First-principles data

With HSE06, we obtain for Fe_Al in In₂Al₂P₃As [Cmm2] (1/8 substitution) a computed max. energy gap near EF of 1.293 eV, a computed highest occupied to lowest unoccupied eigenvalue gap of 1.293 eV, a net spin magnetic moment per cell of 5 μB and a largest single-site spin moment (m_max) of 3.825 μB.
Calculations on the (10-10) surface of BaCu2Si [P63/mmc] (10.7 Å film) with LDA (remark: doubtful: it includes the strain energy of another functional's geometry) yield a surface formation energy of 1.5 J/m^2.
With PBEsol, we obtain for Ga2Al3AsSb4 [Cm] a hole eff. mass (directional harmonic avg.) of 0.111 m₀, a G_Hill of 31.34 GPa, a Hill-averaged Young's modulus of 79.15 GPa, a Poisson's ratio (Voigt–Reuss–Hill average) of 0.263 and an empirical-model Hv of 4.733 GPa.
With PBEsol, we obtain for Sc3Pd2 [P4/mmm] a bulk modulus B0 of 95 GPa.